Simulation summary

A substitutional Mo impurity at the Ti site (MoTi) in rutile titanium(IV) oxide (charge +1, spin 1/2, about Cs symmetry, nucleus: Ti with 6 O at 1.94 to 2.01 Å, 3.6 Å from the atom with the most spin, mean of 2 alike) was studied in HSE06 (remark: not checked against measurements; its structure isn't quite that of the measured centre), where its C_Q(⁴⁷Ti) equals -18.7 MHz and its nuclear quadrupole coupling asymmetry η equals 0.36.
A substitutional Mo impurity at the Ti site (MoTi) in tetragonal strontium titanium oxide (charge -1, spin 3/2, about C4h symmetry, nucleus: Ti with 6 O at 1.88 to 1.99 Å, 3.9 Å from the atom with the most spin, mean of 6 alike) was studied in HSE06 (remark: not checked against measurements; some of the distortion may be the host's own), where its C_Q(⁴⁷Ti) equals -12.4 MHz and its nuclear quadrupole coupling asymmetry η equals 0.03.
Within PBEsol on HSE06 geometries, S on O's site next to Ti on Hf's site in monoclinic HfO2 [P21/c] (charge +1, spin 1/2, on the O site with 3 Hf at a mean 2.08 Å, about C1 symmetry, nucleus: Ti with 6 O at 1.87 to 2.45 Å and 1 S at 2.32 Å, part of the defect, 2.32 Å from the atom with the most spin) (remark: not checked against measurements; this charge is never the stable one) is found to have a C_Q(⁴⁷Ti) of -36.2 MHz.
The Al-Ti pair (AlHf–TiHf) in hafnium zirconate (HfZrO4) [Pc, #7] (polar orthorhombic phase, Hf and Zr in alternate (001) planes, charge 0, spin 1/2, about C1 symmetry, nucleus: Ti with 7 O at 1.84 to 2.71 Å, part of the defect, 2.71 Å from the atom with the most spin) was studied in HSE06 (remark: not checked against measurements; a lower, rearranged state exists), where its C_Q(⁴⁷Ti) equals 47.1 MHz and its nuclear quadrupole coupling asymmetry η equals 0.33.
Within r2SCAN on HSE06 geometries, Ti on Si's site next to interstitial O in 4H-SiC [P63mc] (4H polytype, charge -1, spin 1/2, on the quasi-cubic site of Si, about Cs symmetry, nucleus: Ti with 1 O at 1.95 Å and 4 C at 2.03 to 2.08 Å, part of the defect and with the most spin) (remark: not checked against measurements; this charge is never the stable one; sensitive to the k-mesh) is found to have a C_Q(⁴⁷Ti) of 38.4 MHz.